Computed values

r2SCAN meta-GGA gives scandium at the gallium position neighboring a nitrogen-site vacancy (Sc_{Ga}–V_{N}) in wurtzite gallium nitride (P6₃mc, hexagonal) (charge state +1) (remark: such values missed their lab check, which had only other elements) an initial-state Ga 2p BE shift vs. the perfect crystal (avg. of 3 atoms, 2.4 Å from defect center) of 0.98 eV and an initial-state Ga 2p BE shift vs. the perfect crystal (avg. of 2 atoms, 3.4 Å from defect center) of 0.38 eV.
r2SCAN meta-GGA predicts that silicon at the arsenic position neighboring the lithium interstitial (Si_{As}–Liᵢ) in zinc blende gallium arsenide (charge state 0) (remark: such values missed their lab check, which had only other elements; one k-point can split like atoms by about 0.3 eV) has an initial-state Ga 2p BE shift vs. the perfect crystal (avg. of 3 atoms, 2.3 Å from defect center) of -0.31 eV, an initial-state Ga 2p core-level shift ΔEB with respect to the perfect crystal for the atom at 3.6 Å from the defect centre of -0.38 eV, an initial-state Ga 2p BE shift vs. the perfect crystal (avg. of 3 atoms, 3.8 Å from defect center) of 0.12 eV and an initial-state Ga 2p core-level shift ΔEB with respect to the perfect crystal for the atom at 5.5 Å from the defect centre of 0.11 eV.